Calculated properties

r2SCAN+rVV10 gives the band of the Si-H stretch of SiH bonded to three Si (one mode per cell) at the reacting site after the step SiHCl3(g) → SiCl3* + H* (at the two atoms of one dimer (bare Si and bare Si)) on pristine Si(001)(2×1) (2.4 nm² supercell) (remark: not checked against measurements; this method's intensities are noisy on Si and Ge, and weak ones by twofold or more; the product may have lower forms) an absolute IR intensity A per cell (E-field perpendicular to the surface) of 8.0 km/mol. PBEsol predicts that the band of the umbrella of CH3 bonded to N (mixed with the antisymmetric deformation of CH3 bonded to N; 7 modes per cell) at the reacting site after the step Si-H* + Hf(NMe2)4 → Si-Hf(NMe2)3* + HNMe2 on Si0.5Ge0.5(100)-(2×1), with one H on each dimer atom (1.2 nm² cell) (remark: not checked against measurements; one random arrangement of the alloy; the product may have lower forms; rough, from few k-points) has a per-cell infrared absorption intensity summed over x and y in the surface plane of 15 km/mol. PBEsol gives the band of the symmetric C-H stretch of CH3 bonded to N (2 modes per cell) at the reacting site after the step O-H* + SiMe3(NMe2) → O-SiMe2(NMe2)* + CH4 on amorphous SiO₂ with a surface OH density of 4.1 nm⁻² (1.5 nm² supercell) (remark: not checked against measurements; one small patch, and a learned potential made the glass; the product may have lower forms; rough, from few k-points) a per-cell infrared absorption intensity summed over x and y in the surface plane of 38 km/mol. r2SCAN+rVV10 predicts that the band of the bend of SiH bonded to Ge and two Si (2 modes per cell) at the reacting site after the step GeH4(g) → GeH3* + H* (at the two atoms of one dimer (bare Si and bare Si)) on clean Si0.75Ge0.25(001)-2×1 (2.4 nm² supercell) (remark: not checked against measurements; this method's intensities are noisy on Si and Ge, and weak ones by twofold or more; the product may have lower forms) has an absolute IR intensity A per cell (E-field perpendicular to the surface) of 0.4 km/mol.